When VNiGe [P2_1/m] is calculated with HSEsol+SOC, the density of electronic states g(E) within roughly 0.2 eV on either side of the Fermi level is 0.386 states/eV per atom.